## α-cristobalite SiO2(101) with 4.9 single silanols per nm², band of the Si-O stretch of OH bonded to Si (one mode per cell) at the reacting site after the step O-H* + Hf(OEt)4 → O-Hf(OEt)3* + EtOH, 1.6 nm² cell
GGA-PBEsol results
remark: such values missed their lab check in r2SCAN+rVV10; the product may have lower forms
band position (harmonic approximation): 954 cm-1